According to DD-RSH-CAM, an As dopant on a Ti site (AsTi) in rhombohedral barium titanate (R3m, #160) (remark: this method missed its lab check) has a maximum stable charge state of 1 e and a lowest thermodynamically stable charge state of -1 e.
According to HSE, a Na dopant on a Zn site (NaZn) in zinc telluride (ZnTe) (remark: not checked against measurements) has a maximum stable charge state of 0.00 e and a lowest thermodynamically stable charge state of -1 e.
At the r2SCAN with HSE06 band edges level, a Co dopant on an Al site (CoAl) in aluminum arsenide (AlAs) (remark: this method missed its lab check) shows a maximum stable charge state of 0.00 e and a lowest thermodynamically stable charge state of -1 e.
According to r2SCAN with HSE06 band edges, a Mo interstitial defect (Mo_i) in CuAu-ordered GaAlAs2 (ordered alloy) (remark: a lower state may be missing) has a maximum stable charge state of 2 e and a lowest thermodynamically stable charge state of 0.00 e.
At the DD-RSH-CAM level, a Ge dopant on a C site (GeC) in boron carbide (B4C) (Cm, #8) (substitutional site 2a, coordination number 6 with B ligands, mean bond length at the site 1.74 Å) (remark: a charge may not be stable) shows a maximum stable charge state of 0.00 e and a lowest thermodynamically stable charge state of -2 e.
According to DD-RSH-CAM, a F interstitial defect (F_i) in silicon carbodiimide nitride (Si2CN4) (Aea2, #41) (remark: a lower state may be missing; the carriers may be the host's own; a charge may not be stable; this method missed its lab check) has a maximum stable charge state of 1 e.
At the r2SCAN with HSE06 band edges level, a Mg dopant on a Hf site (MgHf) in ferroelectric orthorhombic hafnium oxide (remark: a further charge may be stable) shows a maximum stable charge state of 0.00 e and a lowest thermodynamically stable charge state of -2 e.
According to HSE, Al on Zr's site in HfZrO4 (Cmmm) (remark: a further charge may be stable; not checked against measurements) has a maximum stable charge state of 3 e and a lowest thermodynamically stable charge state of -1 e.
At the HSE level, a Sn dopant on a Cd site (SnCd) in wurtzite cadmium sulfide (P6_3mc, #186) (remark: a further charge may be stable) shows a maximum stable charge state of 2 e and a lowest thermodynamically stable charge state of 0.00 e.
At the r2SCAN with HSE06 band edges level, a F dopant on a P site (FP) in gallium phosphide (GaP) (remark: a further charge may be stable) shows a maximum stable charge state of 2 e and a lowest thermodynamically stable charge state of 0.00 e.
According to DD-RSH-CAM, a Co dopant on a Si site (CoSi) in 4H-silicon carbide (site 2b, first coordination shell 4 × C, average site–C distance 1.89 Å) (remark: this method missed its lab check) has a maximum stable charge state of 1 e and a lowest thermodynamically stable charge state of -2 e.
At the DD-RSH-CAM level, Ca on Mo's site in 2H-MoS2 (P63/mmc) (remark: a further charge may be stable) shows a maximum stable charge state of 0.00 e.
At the r2SCAN with HSE06 band edges level, a F dopant on an O site (FO) in indium gallium zinc oxide (ZnInGaO4) (R3m, #160) (Wyckoff 3a site, coordinated by 1 Ga and 3 Zn, mean neighbour distance 1.98 Å) (remark: a further charge may be stable; this method missed its lab check) shows a maximum stable charge state of 1 e and a lowest thermodynamically stable charge state of 0.00 e.
According to r2SCAN with HSE06 band edges, Y on Si's site in diamond cubic Si (Fd-3m) (remark: this method missed its lab check) has a maximum stable charge state of 1 e and a lowest thermodynamically stable charge state of -1 e.
At the DD-RSH-CAM level, Mn on In's site in zinc-blende InP (F-43m) (remark: this method missed its lab check) shows a maximum stable charge state of 0.00 e and a lowest thermodynamically stable charge state of -1 e.
At the r2SCAN with HSE06 band edges level, H on O's site in PbZrO3 (Pbam) (on the 4g site with 2 Zr + 1 Pb neighbours at a mean 2.21 Å) (remark: this method missed its lab check) shows a maximum stable charge state of 1 e and a lowest thermodynamically stable charge state of -1 e.
According to r2SCAN+rVV10 with HSE06 band edges, Zn on As's site in monoclinic As2Se3 (P21/c) (on the 4e site with 3 Se neighbours at a mean 2.42 Å) (remark: a charge may not be stable; a further charge may be stable; this method missed its lab check) has a maximum stable charge state of 3 e.
According to DD-RSH-CAM, a Zr dopant on a Dy site (ZrDy) in cubic dysprosium oxide (substitutional site 8a, coordination number 6 with O ligands, mean bond length at the site 2.28 Å) (remark: a lower state may be missing; a further charge may be stable; this method missed its lab check) has a maximum stable charge state of 1 e and a lowest thermodynamically stable charge state of -1 e.
According to r2SCAN+rVV10 with HSE06 band edges, Er on W's site in 2H-WS2 (P63/mmc) (remark: this method missed its lab check) has a maximum stable charge state of 0.00 e.
According to r2SCAN with HSE06 band edges, a Mg interstitial defect (Mg_i) in anatase titanium dioxide (remark: a lower state may be missing; a further charge may be stable) has a maximum stable charge state of 2 e and a lowest thermodynamically stable charge state of 0.00 e.
At the DD-RSH-CAM level, Li on Al's site in α-Al2O3 (R-3c) shows a maximum stable charge state of 2 e and a lowest thermodynamically stable charge state of -2 e.
At the DD-RSH-CAM level, a Ta interstitial defect (Ta_i) in γ-indium monoselenide (R3m, #160) (remark: a lower state may be missing; a charge may not be stable; a further charge may be stable; this method missed its lab check) shows a maximum stable charge state of 3 e.
At the HSE level, a Re dopant on a Si site (ReSi) in β-silicon nitride (P6_3/m, #176) (remark: a further charge may be stable) shows a maximum stable charge state of 2 e.
At the DD-RSH-CAM level, an As dopant on an O site (AsO) in rutile tin dioxide (remark: a further charge may be stable; this method missed its lab check) shows a maximum stable charge state of 5 e and a lowest thermodynamically stable charge state of -1 e.
According to r2SCAN+rVV10 with HSE06 band edges, a Zr dopant on a Sb site (ZrSb) in tellurantimony (antimony telluride) (remark: a further charge may be stable; this method missed its lab check) has a maximum stable charge state of 1 e and a lowest thermodynamically stable charge state of 0.00 e.
According to HSE, a S dopant on a N site (SN) in c-boron nitride (remark: a further charge may be stable; this method missed its lab check) has a maximum stable charge state of 1 e and a lowest thermodynamically stable charge state of 0.00 e.
According to HSE, a Cl interstitial defect (Cl_i) in wurtzite cadmium selenide (P6_3mc, #186) (remark: a lower state may be missing; a charge may not be stable; a further charge may be stable; the guest may have taken a host atom's site; this method missed its lab check) has a maximum stable charge state of 2 e.
According to DD-RSH-CAM, a B interstitial defect (B_i) in cubic diamond (carbon) (remark: a lower state may be missing; this method missed its lab check) has a maximum stable charge state of 1 e.
According to DD-RSH-CAM, a C dopant on a Se site (CSe) in Ge4Se3S (P-1, #2) (ordered-alloy cell, site 2i, Ge coordination number 3, mean interatomic distance to these Ge atoms 2.57 Å) (remark: a further charge may be stable) has a maximum stable charge state of 0.00 e and a lowest thermodynamically stable charge state of -2 e.
At the r2SCAN with HSE06 band edges level, a Cr dopant on a Sc site (CrSc) in ScAl7N8 (Cm, #8) (ordered alloy) (remark: the carriers may be the host's own; a charge may not be stable; this method missed its lab check) shows a maximum stable charge state of 3 e.
According to HSE, a C dopant on a Ge site (CGe) in cristobalite-like germanium diselenide (I-42d, #122) (remark: a further charge may be stable) has a maximum stable charge state of 0.00 e.
According to HSE, Pb on In's site in bixbyite In2O3 (Ia-3) (on the 24d site with 6 O neighbours at a mean 2.19 Å) (remark: a further charge may be stable; this method missed its lab check) has a maximum stable charge state of 1 e and a lowest thermodynamically stable charge state of 0.00 e.